We ran r²SCAN on HfS$_{2}$ (hafnium sulfide) (space group #14) and found that its mean first-shell distance ⟨R⟩ for the S site is 2.603 Å. When Zn$_{2}$Sn$_{2}$Bi$_{3}$As (zinc tin bismuth arsenide) (space group #5) is calculated with LAK, the density of states within about 0.2 eV of the Fermi energy is 0.026 states/eV per atom. When KTlH$_{2}$Cl$_{4}$ (space group #97) is calculated with PBEsol, the elastic-constant Debye temperature T$_{D}$ is 177.4 K. When TaNbCN (space group #31) is calculated with PBEsol, the density of states within about 0.2 eV of the Fermi energy is 0.355 states/eV per atom, the G$_{VRH}$ is 173.2 GPa, the Young's modulus E in the Hill approximation is 443.7 GPa, the Voigt-Reuss-Hill Poisson ratio ν$_{VRH}$ is 0.281, the longitudinal sound speed in the polycrystalline material is 6.980 km/s and the shear sound speed (polycrystalline) is 3.854 km/s.